Calculated properties

[GGA-PBEsol] fluorite-type CoSi₂, substitutional Be on the Co site (Be_{Co}) (remark: not checked against measurements): formation energy change ΔE_form for a -1.5% hydrostatic change in cell volume = -10 meV, formation energy change ΔE_form for a +1.5% hydrostatic change in cell volume = 5 meV, ΔEf at -2% biaxial strain in the (001) plane = 14 meV, ΔEf at +2% biaxial strain in the (001) plane = 17 meV, ΔE^f (σ ∥ [100], ε = -1%) = 0 meV, ΔE^f (σ ∥ [100], ε = +1%) = 3 meV